Computed values

Crystal	Symmetry	Case	Theory	Remark	ΔE_sub [eV]
In2GaAl3Sb6	P1	Pb substituting for Al (site 1 of 2), 1 in 9	DFT-LDA	doubtful: it includes the strain energy of another functional's geometry	1.14